Relaxed structures from a DFT study of an As dangling bond (backed by three Ga) near the interface of HfO2 on GaAs(110)

They can include metastable forms and reference structures, such as a clean host or a free molecule. Learned potentials proposed many of the starting structures, and made any amorphous part.

A reaction's end (As48FGa48H4Hf39O78, net moment 1 μB), relaxed in r2SCAN:
218
Lattice="11.3358 0 0 0 12.0234 0 -0.0142 0.5917 27.5038" pbc="T T T"
As 7.022 0.137 0.006
Ga 8.179 2.296 0.094
As 1.244 0.146 0.327
As 6.877 4.399 0.283
Ga 2.827 2.074 0.451
As 1.336 4.069 0.456
Ga 8.664 10.386 0.46
Ga 8.489 6.178 0.628
Ga 2.632 10.174 0.583
As 1.27 8.101 0.745
As 7.316 8.33 0.664
Ga 2.627 6.065 0.798
Ga 5.834 0.208 2.203
As 9.8 2.207 2.2
Ga 0 0.253 2.409
As 4.294 2.149 2.433
Ga 5.657 4.202 2.407
As 4.296 10.266 2.38
Ga 11.301 4.111 2.454
As 4.314 6.239 2.514
Ga 5.699 8.266 2.511
As 9.939 6.165 2.569
As 9.934 10.28 2.554
Ga 11.236 8.228 2.704
Ga 8.51 2.183 4.302
As 1.42 0.241 4.437
As 7.07 0.201 4.359
Ga 2.909 2.187 4.446
As 1.453 4.184 4.414
As 7.068 4.181 4.428
Ga 2.862 10.264 4.403
Ga 2.848 6.214 4.483
Ga 8.467 6.181 4.506
As 7.097 8.229 4.511
Ga 8.494 10.248 4.508
As 1.452 8.24 4.566
As 9.919 2.215 6.344
Ga 5.685 0.199 6.378
Ga 0.024 4.202 6.398
Ga 5.678 4.194 6.448
As 4.244 10.24 6.437
Ga 0.019 0.215 6.46
As 4.264 2.199 6.48
As 4.267 6.218 6.489
As 9.929 6.212 6.472
Ga 0.014 8.219 6.539
Ga 5.669 8.231 6.484
As 9.938 10.234 6.496
As 7.107 0.193 8.373
Ga 8.514 2.205 8.36
As 1.449 4.22 8.387
As 1.402 0.214 8.501
Ga 2.845 2.191 8.479
As 7.084 4.212 8.454
Ga 2.865 6.215 8.502
Ga 8.508 6.213 8.466
As 1.435 8.219 8.528
As 7.09 8.236 8.479
Ga 2.836 10.237 8.457
Ga 8.542 10.215 8.509
As 9.966 2.233 10.34
Ga 0.06 4.221 10.373
Ga 5.677 12.213 10.36
As 4.236 2.184 10.487
Ga 5.632 4.198 10.451
As 4.259 6.24 10.52
As 9.922 6.202 10.459
Ga 5.652 8.258 10.466
As 4.196 10.247 10.479
As 9.983 10.198 10.519
Ga 0.045 8.166 10.552
Ga 0.025 12.232 10.562
As 7.268 12.215 12.226
Ga 8.497 2.3 12.27
As 1.521 4.197 12.326
As 7.023 4.221 12.444
Ga 8.382 6.236 12.373
As 7.023 8.262 12.465
Ga 8.571 10.149 12.526
Ga 2.733 10.227 12.509
Ga 2.909 2.154 12.595
As 1.443 8.141 12.581
Ga 2.972 6.165 12.651
As 1.362 12.258 12.655
Ga 5.664 12.11 13.964
As 10.021 2.367 14.204
Ga -0.008 4.527 14.152
As 9.665 6.26 14.412
Ga 11.168 8.212 14.442
As 4.149 10.243 14.419
Ga 5.682 4.181 14.539
Ga 5.641 8.26 14.519
As 4.339 2.091 14.568
As 4.288 6.21 14.732
As 9.787 10.216 14.682
Ga 11.112 12.25 14.653
H 8.973 2.437 15.293
O 1.183 5.123 15.389
O 6.467 11.691 15.617
H 6.594 8.482 15.731
O 7.002 4.148 15.948
O 0.392 8.052 16.321
O 0.071 0.732 16.515
Hf 8.312 5.649 16.743
Hf 4.359 11.931 16.661
Hf 1.561 6.281 16.839
O 8.652 7.907 17.202
O 9.048 3.846 17.295
O 6.502 6.311 17.444
Hf 10.229 9.075 17.372
Hf 7.237 11.652 17.41
O 3.068 1.211 17.471
O 5.832 1.225 17.48
O 2.713 10.767 17.505
Hf 6.906 2.895 17.622
O 8.507 1.347 17.661
Hf 10.374 2.366 17.67
O 2.88 4.935 17.696
O 3.213 7.502 17.651
O 5.357 10.545 17.814
O 8.971 10.675 17.806
O 5.078 3.818 17.869
O 0.216 5.531 18.019
Hf 4.619 5.961 18.068
Hf 1.278 12.215 18.076
O 1.069 2.485 18.197
Hf 3.193 3.041 18.395
Hf 3.67 9.305 18.532
O 8.733 5.979 18.72
O 0.018 10.458 18.729
Hf 7.399 7.581 18.941
O 10.794 0.95 19.134
O 10.639 7.958 19.066
O 5.259 7.807 19.246
O 7.269 11.802 19.497
Hf 10.557 5.949 19.632
Hf 9.344 11.677 19.628
O 7.138 3.239 19.652
O 10.404 3.451 19.651
O 2.132 9.089 19.897
O 7.685 9.279 19.883
O 1.921 0.714 19.987
O 4.323 2.183 20.04
O 2.228 3.785 20.049
O 4.85 5.273 20.021
O 4.192 10.366 20.254
Hf 0.143 9.172 20.439
Hf 0.712 2.437 20.456
O 7.212 6.709 20.75
Hf 6.264 10.489 20.651
Hf 8.764 3.362 20.918
O 8.928 1.247 20.981
Hf 5.503 3.492 20.978
O 0.673 6.405 21.031
O 9.427 5.253 21.187
O 10.1 10.625 21.156
Hf 3.472 0.621 21.258
Hf 5.262 6.867 21.316
O 3.284 7.099 21.48
Hf 2.269 5.195 21.566
O 5.409 12.141 21.588
O 10.094 8.089 21.699
Hf 3.126 9.195 21.812
O 5.316 8.867 21.949
O 0.152 1.308 22.098
O 0.879 3.725 22.121
O 7.212 4.295 22.104
O 4.087 4.288 22.267
O 1.142 8.939 22.273
O 7.471 10.84 22.335
Hf 8.188 6.18 22.531
O 2.867 1.905 22.589
O 2.983 11.119 22.557
O 5.896 2.328 22.723
Hf 9.148 9.588 22.831
Hf 9.664 0.901 22.885
O 9.305 2.999 22.857
O 7.782 8.104 23.01
Hf 0.192 7.268 23.079
O 5.88 6.488 23.188
O 1.768 5.909 23.391
Hf 6.217 12.292 23.4
O 9.997 6.035 23.594
Hf 0.927 2.445 23.765
O 10.074 11.172 23.825
O 7.89 1.136 24.048
Hf 4.203 3.057 23.983
Hf 7.576 3.176 24.015
Hf 6.092 8.786 23.958
O 3.433 8.904 23.957
O 10.24 8.575 24.21
O 5.366 10.664 24.215
O 4.55 0.991 24.505
O 7.814 5.315 24.468
O 10.684 1.492 24.633
Hf 3.381 11.389 24.556
F 7.757 9.764 24.745
O 1.684 12.487 24.68
O 3.986 5.075 24.799
O 2.406 3.243 24.862
O 0.169 4.248 24.925
O 5.906 3.569 25.021
Hf 5.801 5.736 25.151
O 0.871 7.288 25.201
Hf 2.019 5.288 25.298
Hf 9.792 5.111 25.37
O 0.924 9.899 25.367
Hf 11.285 11.712 25.416
O 5.749 7.68 25.527
Hf 2.537 8.572 25.666
O 8.8 3.384 25.802
Hf 10.706 8.612 26.105
O 3.385 10.348 26.342
O 3.127 6.809 26.441
O 9.719 6.795 26.581
O 10.019 10.471 26.657
H 3.883 2.647 26.818
H 6.385 8.849 26.988

A reaction's end (As48FGa48H4Hf39O78, net moment 1 μB), relaxed in r2SCAN:
218
Lattice="11.3358 0 0 0 12.0234 0 -0.0142 0.5917 27.5038" pbc="T T T"
As 7.032 0.146 0.004
Ga 8.203 2.289 0.099
As 1.233 0.15 0.326
As 6.846 4.356 0.27
As 1.325 4.082 0.442
Ga 2.811 2.079 0.45
Ga 8.393 6.189 0.518
Ga 8.709 10.436 0.487
Ga 2.619 10.175 0.582
As 1.262 8.096 0.744
As 7.27 8.433 0.686
Ga 2.635 6.07 0.779
Ga 5.829 0.216 2.197
As 9.797 2.23 2.201
Ga 0.006 0.287 2.414
As 4.281 2.153 2.431
Ga 5.647 4.202 2.406
Ga 11.257 4.168 2.42
As 4.284 10.278 2.378
As 4.308 6.24 2.509
As 9.851 6.23 2.506
Ga 5.671 8.277 2.56
As 9.953 10.304 2.579
Ga 11.228 8.239 2.699
Ga 8.502 2.196 4.301
As 7.062 0.213 4.355
As 1.415 0.259 4.441
Ga 2.889 2.212 4.437
As 1.42 4.212 4.387
As 7.059 4.189 4.425
Ga 2.851 10.278 4.399
Ga 2.837 6.224 4.477
Ga 8.451 6.193 4.496
As 7.094 8.243 4.532
Ga 8.487 10.267 4.516
As 1.443 8.249 4.56
As 9.913 2.224 6.34
Ga 5.671 0.213 6.372
Ga 0.016 4.213 6.388
Ga 5.67 4.205 6.446
As 4.232 10.252 6.434
Ga 0.012 0.227 6.462
As 4.249 2.216 6.47
As 4.259 6.226 6.482
As 9.922 6.221 6.456
Ga 0.007 8.228 6.535
Ga 5.654 8.244 6.496
As 9.935 10.243 6.498
As 7.099 0.2 8.365
Ga 8.509 2.21 8.356
As 1.443 4.226 8.376
As 7.081 4.217 8.448
As 1.398 0.221 8.5
Ga 2.839 2.199 8.475
Ga 2.86 6.22 8.495
Ga 8.503 6.219 8.455
As 1.429 8.224 8.522
As 7.086 8.242 8.48
Ga 2.829 10.243 8.455
Ga 8.534 10.223 8.508
As 9.963 2.234 10.334
Ga 0.058 4.222 10.366
Ga 5.632 4.199 10.447
As 9.919 6.204 10.448
Ga 5.674 12.213 10.356
As 4.237 2.186 10.48
As 4.259 6.24 10.509
Ga 0.042 8.168 10.546
Ga 5.652 8.259 10.468
As 4.196 10.247 10.473
As 9.98 10.201 10.514
Ga 0.023 12.235 10.561
As 7.27 12.211 12.219
Ga 8.498 2.296 12.266
As 1.523 4.194 12.315
As 7.025 4.219 12.439
Ga 8.387 6.232 12.368
As 7.026 8.257 12.463
Ga 8.575 10.143 12.527
Ga 2.734 10.223 12.502
Ga 2.914 2.152 12.591
Ga 2.975 6.16 12.638
As 1.445 8.136 12.57
As 1.366 12.256 12.649
Ga 5.671 12.097 13.961
Ga -0.001 4.511 14.147
As 10.025 2.354 14.196
As 9.675 6.248 14.404
Ga 11.179 8.196 14.438
As 4.152 10.233 14.411
Ga 5.689 4.174 14.54
Ga 5.642 8.25 14.517
As 4.349 2.084 14.56
Ga 11.122 12.239 14.649
As 4.288 6.202 14.718
As 9.799 10.204 14.676
H 8.98 2.431 15.285
O 1.188 5.096 15.389
O 6.474 11.671 15.611
H 6.594 8.466 15.731
O 7.014 4.135 15.943
O 0.413 8.031 16.312
O 0.092 0.716 16.505
Hf 8.33 5.633 16.739
Hf 4.379 11.906 16.66
Hf 1.588 6.258 16.833
O 8.675 7.889 17.195
O 9.068 3.827 17.284
O 6.522 6.293 17.446
Hf 10.255 9.053 17.371
Hf 7.259 11.635 17.403
O 3.089 1.191 17.462
O 5.852 1.208 17.472
O 2.734 10.745 17.506
O 8.526 1.328 17.65
Hf 6.928 2.876 17.617
Hf 10.395 2.346 17.667
O 2.911 4.912 17.681
O 3.237 7.477 17.661
O 5.376 10.525 17.808
O 8.991 10.652 17.793
O 5.104 3.803 17.878
O 0.251 5.514 18.024
Hf 4.644 5.941 18.084
Hf 1.298 12.195 18.07
O 1.093 2.462 18.191
Hf 3.218 3.019 18.39
Hf 3.692 9.284 18.538
O 8.763 5.961 18.709
O 0.037 10.436 18.725
Hf 7.43 7.565 18.939
O 10.815 0.923 19.123
O 10.664 7.94 19.062
O 5.293 7.803 19.246
O 7.288 11.77 19.485
O 7.161 3.215 19.642
O 10.429 3.423 19.638
Hf 10.585 5.933 19.632
Hf 9.368 11.645 19.621
O 2.155 9.071 19.904
O 7.728 9.256 19.895
O 1.949 0.694 19.977
O 4.35 2.163 20.037
O 2.253 3.769 20.039
O 4.866 5.265 20.034
O 4.219 10.335 20.257
Hf 0.74 2.416 20.447
Hf 0.167 9.153 20.444
O 7.242 6.678 20.737
Hf 6.289 10.459 20.653
Hf 8.789 3.328 20.905
O 8.95 1.216 20.964
Hf 5.527 3.476 20.978
O 0.703 6.383 21.029
O 9.454 5.219 21.176
O 10.131 10.612 21.158
Hf 3.499 0.599 21.251
Hf 5.3 6.873 21.323
O 3.317 7.081 21.491
Hf 2.303 5.175 21.562
O 5.432 12.109 21.585
O 10.12 8.059 21.688
Hf 3.152 9.174 21.824
O 5.348 8.854 21.978
O 0.18 1.28 22.083
O 0.91 3.702 22.113
O 7.246 4.253 22.092
O 4.099 4.244 22.266
O 1.164 8.916 22.277
O 7.505 10.832 22.32
Hf 8.212 6.139 22.52
O 2.886 1.873 22.587
O 3.011 11.099 22.55
O 5.924 2.297 22.711
O 9.336 2.958 22.842
Hf 9.154 9.56 22.824
Hf 9.693 0.861 22.864
O 7.803 8.068 22.998
Hf 0.21 7.245 23.076
O 5.92 6.409 23.161
O 1.796 5.894 23.388
Hf 6.246 12.266 23.396
O 10.024 6.003 23.581
Hf 0.955 2.417 23.752
O 10.08 11.14 23.831
O 7.924 1.1 24.043
Hf 4.226 3.022 23.979
Hf 7.611 3.134 24.004
Hf 6.175 8.773 24.008
O 3.433 8.916 23.981
O 10.236 8.542 24.205
O 5.424 10.644 24.243
O 4.577 0.966 24.498
O 7.858 5.257 24.451
Hf 3.416 11.359 24.55
O 10.707 1.466 24.613
H 7.796 9.715 24.597
O 1.705 12.445 24.681
O 4.012 5.043 24.801
O 2.429 3.213 24.858
O 0.2 4.218 24.907
O 5.938 3.513 25.011
Hf 5.846 5.676 25.127
O 0.868 7.26 25.205
Hf 2.047 5.264 25.287
Hf 9.826 5.079 25.36
O 0.895 9.866 25.363
Hf 11.297 11.696 25.412
O 5.961 7.585 25.526
Hf 2.518 8.566 25.672
O 8.834 3.357 25.811
Hf 10.694 8.597 26.099
O 3.337 10.357 26.34
O 3.152 6.81 26.427
O 9.694 6.777 26.556
O 10.007 10.46 26.656
H 3.877 2.656 26.827
F 6.03 9.589 27.027

A reaction's end (As48FGa48H3Hf39O78), relaxed in r2SCAN:
217
Lattice="11.3358 0 0 0 12.0234 0 -0.0142 0.5917 27.5038" pbc="T T T"
As 7.035 0.109 0.009
Ga 8.204 2.257 0.093
As 1.248 0.106 0.331
As 6.896 4.342 0.299
Ga 2.837 2.023 0.45
Ga 8.632 10.303 0.402
As 1.365 4.031 0.458
Ga 8.488 6.144 0.602
As 7.308 8.251 0.564
Ga 2.641 10.142 0.592
Ga 2.645 6.035 0.798
As 1.282 8.067 0.751
Ga 5.844 0.164 2.201
As 9.802 2.162 2.2
Ga 11.314 0.201 2.39
As 4.298 2.106 2.437
Ga 11.303 4.062 2.432
Ga 5.662 4.159 2.411
Ga 5.726 8.219 2.418
As 4.311 10.222 2.38
As 4.328 6.201 2.514
As 9.912 10.203 2.549
As 9.932 6.124 2.576
Ga 11.237 8.171 2.696
Ga 8.511 2.147 4.306
As 1.406 0.185 4.429
As 7.069 0.165 4.363
Ga 2.891 2.142 4.433
As 7.063 4.134 4.435
As 1.442 4.158 4.41
Ga 2.867 10.223 4.399
Ga 8.455 6.135 4.503
Ga 2.849 6.18 4.474
As 7.1 8.185 4.487
Ga 8.485 10.205 4.506
As 1.451 8.206 4.566
As 9.913 2.179 6.348
Ga 5.672 0.171 6.376
Ga 0.012 4.171 6.396
Ga 5.662 4.161 6.447
As 4.233 10.21 6.441
Ga 0.013 0.185 6.459
As 4.241 2.168 6.476
As 4.257 6.185 6.485
As 9.919 6.181 6.473
Ga 0.002 8.187 6.533
Ga 5.652 8.203 6.459
As 9.932 10.202 6.501
Ga 8.498 2.184 8.361
As 1.434 4.194 8.388
As 7.086 12.196 8.378
As 1.391 0.186 8.505
Ga 2.827 2.169 8.48
As 7.066 4.184 8.455
Ga 2.847 6.193 8.494
Ga 8.485 6.191 8.463
As 1.424 8.192 8.525
As 7.074 8.212 8.467
Ga 2.818 10.215 8.458
Ga 8.521 10.196 8.507
As 9.946 2.213 10.342
Ga 0.037 4.206 10.374
Ga 5.654 12.201 10.364
As 4.216 2.167 10.493
Ga 5.612 4.184 10.452
As 4.241 6.22 10.514
As 9.903 6.185 10.456
Ga 0.024 8.155 10.543
Ga 5.626 8.245 10.456
As 4.177 10.229 10.483
As 9.966 10.177 10.518
Ga 0.002 12.217 10.561
As 7.244 12.2 12.234
Ga 8.471 2.289 12.267
As 1.497 4.186 12.329
Ga 8.361 6.226 12.369
As 7.001 4.209 12.45
As 7.001 8.246 12.458
Ga 8.55 10.139 12.521
Ga 2.71 10.221 12.512
Ga 2.888 2.148 12.601
Ga 2.946 6.159 12.64
As 1.425 8.131 12.575
As 1.342 12.248 12.656
Ga 5.643 12.124 13.972
As 9.996 2.35 14.203
Ga 11.302 4.51 14.155
As 9.648 6.253 14.411
Ga 11.153 8.206 14.441
As 4.128 10.243 14.423
Ga 5.657 4.182 14.547
Ga 5.61 8.256 14.512
As 4.307 2.089 14.588
As 4.25 6.208 14.731
As 9.765 10.203 14.689
Ga 11.096 12.237 14.657
H 8.945 2.428 15.287
O 1.148 5.081 15.411
O 6.448 11.681 15.625
H 6.577 8.468 15.717
O 6.99 4.145 15.959
O 0.391 8.033 16.32
O 0.075 0.723 16.519
Hf 8.308 5.639 16.747
Hf 4.362 11.914 16.668
Hf 1.576 6.263 16.829
O 8.654 7.899 17.215
O 9.054 3.836 17.293
Hf 10.235 9.062 17.375
Hf 7.241 11.642 17.412
O 3.076 1.192 17.49
O 5.839 1.216 17.488
O 6.503 6.306 17.461
O 2.719 10.751 17.519
Hf 6.914 2.884 17.629
O 8.513 1.336 17.665
Hf 10.38 2.351 17.672
O 2.898 4.919 17.69
O 3.225 7.489 17.674
O 5.364 10.531 17.822
O 8.977 10.664 17.813
O 5.092 3.81 17.903
O 0.25 5.531 18.043
Hf 4.627 5.952 18.096
Hf 1.283 12.201 18.083
O 1.077 2.47 18.205
Hf 3.204 3.027 18.398
Hf 3.682 9.294 18.545
O 8.745 5.965 18.725
O 0.029 10.443 18.733
Hf 7.412 7.57 18.957
O 10.8 0.935 19.138
O 10.645 7.951 19.075
O 5.274 7.802 19.272
O 7.274 11.786 19.501
Hf 10.57 5.945 19.638
Hf 9.35 11.661 19.634
O 7.151 3.226 19.662
O 10.412 3.437 19.654
O 2.146 9.081 19.914
O 7.705 9.266 19.903
O 1.929 0.697 19.998
O 4.855 5.269 20.048
O 4.333 2.167 20.055
O 2.243 3.772 20.051
O 4.205 10.356 20.27
Hf 0.158 9.162 20.446
Hf 0.723 2.424 20.456
Hf 6.278 10.474 20.666
O 7.225 6.695 20.768
Hf 8.777 3.351 20.923
O 8.94 1.235 20.988
Hf 5.515 3.481 20.982
O 0.69 6.39 21.043
O 9.443 5.24 21.195
O 10.116 10.612 21.161
Hf 3.486 0.602 21.265
Hf 5.282 6.867 21.346
O 3.301 7.088 21.494
Hf 2.292 5.18 21.568
O 5.424 12.127 21.603
O 10.109 8.071 21.706
Hf 3.144 9.182 21.827
O 5.336 8.86 21.975
O 0.167 1.295 22.101
O 0.904 3.707 22.127
O 7.222 4.292 22.114
O 4.102 4.27 22.283
O 1.159 8.925 22.287
O 7.498 10.839 22.338
Hf 8.212 6.167 22.543
O 2.888 1.882 22.605
O 3.006 11.101 22.579
O 5.92 2.316 22.734
Hf 9.163 9.574 22.835
Hf 9.68 0.887 22.888
O 9.319 2.987 22.864
O 7.797 8.09 23.029
Hf 0.213 7.25 23.08
O 5.879 6.501 23.233
O 1.791 5.891 23.396
Hf 6.241 12.274 23.41
O 10.02 6.014 23.6
Hf 0.955 2.423 23.767
O 10.097 11.155 23.824
Hf 4.228 3.043 23.995
Hf 7.587 3.161 24.015
Hf 6.119 8.763 24.009
O 3.471 8.874 23.978
O 7.911 1.123 24.059
O 10.254 8.552 24.215
O 5.394 10.648 24.237
O 4.577 0.978 24.52
O 7.833 5.297 24.477
O 10.708 1.473 24.636
Hf 3.412 11.377 24.572
F 7.793 9.77 24.744
O 1.706 12.464 24.692
O 4.012 5.06 24.818
O 2.43 3.225 24.871
O 0.195 4.224 24.928
O 5.928 3.555 25.039
Hf 5.828 5.724 25.179
O 0.89 7.265 25.209
Hf 2.043 5.269 25.298
Hf 9.816 5.078 25.37
O 0.938 9.871 25.376
Hf 11.304 11.689 25.414
O 5.859 7.664 25.607
Hf 2.552 8.554 25.675
O 8.819 3.358 25.81
Hf 10.722 8.58 26.105
O 3.153 6.793 26.448
O 3.396 10.33 26.356
O 9.752 6.751 26.591
O 10.033 10.444 26.653
H 3.896 2.577 26.821
